bixbyite Y₂O₃, pair made of zirconium incorporated on the yttrium sublattice and aluminum incorporated on the yttrium sublattice, net charge -1, at the Y lattice position having 6 O atoms 2.25 to 2.33 Å away
functional: DFT (r2SCAN)
remark: such values missed their lab check, which had only other elements
initial-state Y 3d binding-energy shift from the perfect crystal (one atom 4.7 Å from the defect's centre): -0.39 eV